compound  symmetry  case  functional  calculated bandgap [eV]
trigonal Cd1 Hg1 Se2  P3m1, #156  (11-20) slab, 4.4 Å thick film  r2SCAN+D4  2.0
orthorhombic Co2 Pd4 Si3  Amm2, #38  -  DFT (PBE)  0.0